Computed values

formula	space group	system	method	mean density of states in a window of roughly ±0.2 eV centred on E_F [states/eV per atom]	E_strain [meV/atom]	average in-plane normal stress (+ tensile, − compressive) [GPa]
HfZrTiN3	Imm2	-0.75% (001) biaxial strain	DFT-PBEsol	0.372	2.201	-4.172